First-principles data

Formula & Case & Functional & Remark & Detachment energy of one atom to an isolated adatom [eV] \\
\hline
4-atom Pt cluster on the β-Si$_3$N$_4$(10$\bar{1}$0) surface with NH$_2$ and NH groups at 4.5 and 4.5 per nm², respectively & lowest-lying isomer found, unreacted with the support & DFT-PBEsol & the same calculation in r2SCAN+rVV10 missed its lab check; an atom lies within the surface; may include a change of the surface itself; rests on an intact structure that is metastable against reacting with the surface & 1.40 \\